Crystal & System & Functional & Remark & Result \\
\hline
amorphous mixed oxide of indium, gallium and zinc in the atomic proportions 1:3:2 & O atom (neighbours Ga at 1.89 Å (which has 3 O), Zn at 2.02 Å (4 O), Zn at 2.04 Å (4 O), In at 2.26 Å (6 O); 2.75 Å from the defect) at interstitial H (charge -1; as H on metal; nearest metals Ga at 1.6 Å, Ga at 2.5 Å, Zn at 2.8 Å, Zn at 2.9 Å and Zn at 3.4 Å) & r²SCAN & such values missed their lab check; a learned potential made the glass; usually not the lowest form at this charge; includes a lasting rearrangement of the glass; the sign means little, as η is near 1 & ¹⁷O C_Q 2.76 MHz; η (EFG) 0.87 \\
low-density a-InGaZnO4 model with ρ = 5.24 g·cm⁻³ & O atom (bonded to 2 Ga and 1 Zn at 1.83 to 1.97 Å), pristine structure from quench run 2 & LAK on r2SCAN geometries & such values missed their lab check; a learned potential made the glass & ¹⁷O C_Q 5.30 MHz \\
amorphous In-Ga-Zn oxide (In:Ga:Zn = 2:1:1) & O atom (bonded to 1 In and 2 Ga; 2.84 Å from the defect) at interstitial H (charge -1; as a hydroxyl; nearest metals Ga at 2.4 Å, In at 2.7 Å, In at 2.7 Å, In at 2.8 Å and In at 2.8 Å) & r²SCAN & such values missed their lab check; a learned potential made the glass; metals trap two of the electrons, and in HSE06 such forms are almost never as stable as charge +1 & ¹⁷O C_Q 3.45 MHz; η (EFG) 0.52 \\
amorphous mixed oxide of indium, gallium and zinc in the atomic proportions 5:1:6 & O atom (bonded to 3 In at 2.10 to 2.17 Å), pristine structure from quench run 4 & HSE06 on r2SCAN geometries & such values missed their lab check; a learned potential made the glass & ¹⁷O C_Q 3.62 MHz \\
amorphous In-Zn-O with In:Zn = 1:2 & O atom (bonded to 1 In and 3 Zn; 3.02 Å from the defect) at an O vacancy (charge +2; the missing O was bonded to 1 In and 3 Zn; nearest metals Zn at 2.0 Å, Zn at 2.2 Å, In at 2.4 Å, Zn at 2.7 Å and Zn at 3.3 Å) & LAK on r2SCAN geometries & such values missed their lab check; a learned potential made the glass; includes a lasting rearrangement of the glass & ¹⁷O C_Q 4.61 MHz \\
amorphous mixed oxide of indium, gallium and zinc in the atomic proportions 10:1:1 & O atom (bonded to 3 In; 3.32 Å from the defect) at an O vacancy holding one H (charge -1; as H on metal; the missing O was bonded to 4 In; nearest metals In at 1.7 Å, In at 1.9 Å, In at 2.2 Å, In at 3.1 Å and In at 3.7 Å) & r²SCAN & such values missed their lab check; a learned potential made the glass; it may ionize in a larger cell; metals trap two of the electrons, and in HSE06 such forms are almost never as stable as charge +1 & ¹⁷O C_Q 4.93 MHz; η (EFG) 0.83 \\
amorphous In-Ga-O with In:Ga = 1:5 & O atom (bonded to 3 Ga; 3.13 Å from the defect) at interstitial H (charge +1; as a hydroxyl; nearest metals Ga at 2.3 Å, Ga at 2.4 Å, Ga at 2.5 Å, In at 3.1 Å and In at 3.2 Å) & LAK on r2SCAN geometries & such values missed their lab check; a learned potential made the glass & ¹⁷O C_Q 4.46 MHz \\
amorphous mixed oxide of indium, gallium and zinc in the atomic proportions 4:1:1 & O atom (bonded to 1 In, 1 Ga and 1 Zn; 2.84 Å from the defect) at an O vacancy (charge +2; the missing O was bonded to 1 In, 1 Ga and 2 Zn; nearest metals In at 2.3 Å, Zn at 2.4 Å, Zn at 2.5 Å, Ga at 3.1 Å and Zn at 3.2 Å) & r²SCAN & such values missed their lab check; a learned potential made the glass; includes a lasting rearrangement of the glass & ¹⁷O C_Q 4.11 MHz; η (EFG) 0.64 \\
amorphous mixed oxide of indium, gallium and zinc in the atomic proportions 1:1:4 & O atom (bonded to 1 Ga and 3 Zn at 1.85 to 2.10 Å) (the higher in coupling of 2 such), pristine structure from quench run 1 & r2SCAN with semicore states & such values missed their lab check; a learned potential made the glass & ¹⁷O C_Q 2.33 MHz \\
amorphous Ga2O3 & O atom (bonded to 3 Ga; 3.17 Å from the defect) at interstitial H (charge -1; as a hydroxyl; nearest metals Ga at 2.5 Å, Ga at 2.5 Å, Ga at 2.6 Å, Ga at 2.7 Å and Ga at 2.7 Å) & r²SCAN & such values missed their lab check; a learned potential made the glass; metals trap two of the electrons, and in HSE06 such forms are almost never as stable as charge +1; includes a lasting rearrangement of the glass & ¹⁷O C_Q 5.70 MHz; η (EFG) 0.27 \\
amorphous mixed oxide of indium, gallium and zinc in the atomic proportions 2:1:2 & O atom (bonded to 1 In, 1 Ga and 2 Zn; to 1 In, 1 Ga and 1 Zn without the defect; 3.46 Å from the defect) at an O vacancy holding one H (charge +1; as H on metal; the missing O was bonded to 1 In and 2 Ga; nearest metals Ga at 2.1 Å, Ga at 2.4 Å, In at 2.7 Å, Zn at 3.2 Å and Zn at 3.2 Å) & r²SCAN & such values missed their lab check; a learned potential made the glass & ¹⁷O C_Q 4.52 MHz; η (EFG) 0.69 \\
amorphous Ga-Zn-O with Ga:Zn = 1:2 & O atom (bonded to 2 Ga and 2 Zn; 3.26 Å from the defect) at an O vacancy holding two H (charge +2; as one H on metal and a hydroxyl; the missing O was bonded to 1 Ga and 3 Zn; nearest metals Ga at 1.9 Å, Zn at 1.9 Å, Zn at 2.1 Å, Zn at 2.8 Å and Zn at 3.3 Å) & r²SCAN & such values missed their lab check; a learned potential made the glass & ¹⁷O C_Q 1.98 MHz; η (EFG) 0.84 \\
amorphous Ga-Zn-O with Ga:Zn = 2:1 & O atom (bonded to 1 Ga and 3 Zn at 1.87 to 2.26 Å), pristine structure from quench run 1 & LAK on r2SCAN geometries & such values missed their lab check; a learned potential made the glass & ¹⁷O C_Q -2.60 MHz \\
amorphous mixed oxide of indium, gallium and zinc in the atomic proportions 2:2:1 & O atom (bonded to 3 In at 2.08 to 2.13 Å), pristine structure from quench run 1 & r²SCAN & such values missed their lab check; a learned potential made the glass & ¹⁷O C_Q 5.21 MHz; η (EFG) 0.34 \\
amorphous mixed oxide of indium, gallium and zinc in the atomic proportions 3:1:1 & O atom (bonded to 4 In; 2.67 Å from the defect) at interstitial H (charge -1; as H on metal; nearest metals In at 1.9 Å, In at 2.1 Å, In at 2.9 Å, In at 3.2 Å and In at 3.7 Å) & HSE06 on r2SCAN geometries & such values missed their lab check; a learned potential made the glass; usually not the lowest form at this charge; includes a lasting rearrangement of the glass & ¹⁷O C_Q -1.10 MHz \\
amorphous In2O3 & O atom (bonded to 4 In; 2.78 Å from the defect) (the higher in coupling of 2 such) at interstitial H (charge -1; as H on metal; nearest metals In at 1.8 Å, In at 2.3 Å, In at 2.5 Å, In at 2.5 Å and In at 3.2 Å) & r²SCAN & such values missed their lab check; a learned potential made the glass; usually not the lowest form at this charge & ¹⁷O C_Q 4.14 MHz; η (EFG) 0.27 \\
amorphous Ga-Zn-O with Ga:Zn = 1:1 & O atom (bonded to 2 Ga and 1 Zn; 2.53 Å from the defect) at an O vacancy holding one H (charge -1; as H on metal; the missing O was bonded to 2 Ga and 2 Zn; nearest metals Ga at 1.5 Å, Ga at 1.6 Å, Zn at 1.9 Å, Zn at 2.4 Å and Zn at 2.9 Å) & HSE06 on r2SCAN geometries & such values missed their lab check; a learned potential made the glass; metals trap two of the electrons, and in HSE06 such forms are almost never as stable as charge +1 & ¹⁷O C_Q 5.76 MHz \\
amorphous Ga-Zn-O with Ga:Zn = 5:1 & O atom (bonded to 3 Ga; 3.59 Å from the defect) at an O vacancy (charge 0; the missing O was bonded to 2 Ga and 1 Zn; nearest metals Ga at 1.6 Å, Ga at 1.8 Å, Zn at 2.5 Å, Ga at 3.0 Å and Ga at 3.3 Å) & LAK on r2SCAN geometries & such values missed their lab check; a learned potential made the glass & ¹⁷O C_Q 5.71 MHz \\
amorphous In-Zn-O with In:Zn = 1:1 & O atom (bonded to 2 In and 2 Zn; 2.86 Å from the defect) at an O vacancy (charge 0; the missing O was bonded to 2 In and 1 Zn; nearest metals Zn at 1.7 Å, In at 1.7 Å, In at 2.1 Å, In at 3.2 Å and In at 3.4 Å) & LAK on r2SCAN geometries & such values missed their lab check; a learned potential made the glass & ¹⁷O C_Q 1.91 MHz \\
amorphous mixed oxide of indium, gallium and zinc in the atomic proportions 5:1:3 & O atom (bonded to 2 In and 2 Zn; 3.40 Å from the defect) at interstitial H (charge +1; as a hydroxyl; nearest metals Zn at 2.2 Å, Ga at 2.5 Å, In at 2.7 Å, In at 2.7 Å and In at 2.7 Å) & r²SCAN & such values missed their lab check; a learned potential made the glass; the structure isn't a minimum in HSE06; the sign means little, as η is near 1 & ¹⁷O C_Q 2.15 MHz; η (EFG) 0.94 \\
amorphous mixed oxide of indium, gallium and zinc in the atomic proportions 1:1:2 & O atom (bonded to 2 In and 1 Ga at 1.84 to 2.22 Å), pristine structure from quench run 4 & LAK on r2SCAN geometries & such values missed their lab check; a learned potential made the glass & ¹⁷O C_Q 3.82 MHz \\
amorphous In-Ga-Zn oxide (In:Ga:Zn = 3:2:1) & O atom (bonded to 2 In and 1 Ga; 3.44 Å from the defect) at interstitial H (charge -1; as H on metal; nearest metals Ga at 1.6 Å, In at 2.5 Å, In at 2.7 Å, Ga at 3.2 Å and Ga at 3.3 Å) & LAK on r2SCAN geometries & such values missed their lab check; a learned potential made the glass; usually not the lowest form at this charge; includes a lasting rearrangement of the glass & ¹⁷O C_Q 4.98 MHz \\
amorphous mixed oxide of indium, gallium and zinc in the atomic proportions 4:2:3 & O atom (bonded to 1 In, 1 Ga and 1 Zn at 1.83 to 2.21 Å) (the higher in coupling of 2 such), pristine structure from quench run 3 & r2SCAN with semicore states & such values missed their lab check; a learned potential made the glass & ¹⁷O C_Q 5.78 MHz \\
amorphous mixed oxide of indium, gallium and zinc in the atomic proportions 1:4:1 & O atom (bonded to 1 Ga and 2 Zn; 2.68 Å from the defect) at interstitial H (charge -1; as H on metal; nearest metals Ga at 1.6 Å, Zn at 2.5 Å, Ga at 2.7 Å, In at 2.9 Å and In at 3.3 Å) & r²SCAN & such values missed their lab check; a learned potential made the glass; usually not the lowest form at this charge & ¹⁷O C_Q 5.48 MHz; η (EFG) 0.50 \\
amorphous mixed oxide of indium, gallium and zinc in the atomic proportions 2:1:3 & O atom (bonded to 1 In, 1 Ga and 2 Zn at 1.85 to 2.38 Å), pristine structure from quench run 2 & HSE06 on r2SCAN geometries & such values missed their lab check; a learned potential made the glass; the sign means little, as η is near 1 & ¹⁷O C_Q 3.45 MHz \\
amorphous In-Zn-O with In:Zn = 1:5 & O atom (neighbours Zn at 1.95 Å (which has 4 O), Zn at 2.04 Å (5 O), Zn at 2.05 Å (4 O), Zn at 2.11 Å (4 O); 1.92 Å from the defect) at an O vacancy (charge +2; the missing O was bonded to 4 Zn; nearest metals Zn at 1.9 Å, Zn at 2.0 Å, Zn at 2.1 Å, Zn at 2.5 Å and Zn at 2.9 Å) & LAK on r2SCAN geometries & such values missed their lab check; a learned potential made the glass & ¹⁷O C_Q 1.56 MHz; η (EFG) 0.41 \\
amorphous In-Ga-O with In:Ga = 1:1 & O atom (bonded to 1 In and 2 Ga; 3.28 Å from the defect) at an O vacancy holding one H (charge -1; as H on metal; the missing O was bonded to 1 In and 2 Ga; nearest metals In at 1.5 Å, Ga at 1.7 Å, Ga at 2.7 Å, Ga at 3.5 Å and In at 3.7 Å) & LAK on r2SCAN geometries & such values missed their lab check; a learned potential made the glass; metals trap two of the electrons, and in HSE06 such forms are almost never as stable as charge +1 & ¹⁷O C_Q 4.82 MHz \\
amorphous In-Ga-O with In:Ga = 2:1 & O atom (bonded to 4 In at 2.14 to 2.45 Å), pristine structure from quench run 1 & LAK on r2SCAN geometries & such values missed their lab check; a learned potential made the glass & ¹⁷O C_Q -2.03 MHz \\